Simulation summary

* Ba6Gd2Te3O18 [R-3m]: r2SCAN meta-GGA calculated VBM–CBM gap 3.6 eV
* Sb2Te2S [R-3m]: r2SCAN+D4 ΔEf -0.2 eV per atom
* Li2Lu2Y4N7 [I4/mmm]: r2SCAN meta-GGA ΔEf -1.5 eV per atom
* ZnSb2 [Pna21], temperature: 600, bands: hse06, carriers: electrons, doping: 19: strained cells' stresses (r2SCAN) longitudinal elastic modulus (AMSET input) 77 GPa
* ZnBe2O3 [I-4m2]: HSE06 hybrid DFT calculated VBM–CBM gap 5.1 eV
* HgCd2BeTe4 [Pmm2]: r2SCAN+rVV10 ΔEf -0.4 eV per atom
* HfZrO3S [P21/c]: r2SCAN meta-GGA calculated density 7.62 g/cc, E_hull (compound itself excluded from the hull) 52 meV/atom, cohesive energy per atom 7.17 eV per atom
* LaNiH4 [Cmcm], (111) facet, spin polarization neglected: r2SCAN meta-GGA vacuum work function 3.2 eV